Calculated properties

## AuPdCo2Ge4 (gold palladium cobalt germanide) [Pm]
DFT (PBE) results
avg. NN distance at the Au site (10 neighbors): 2.741 Å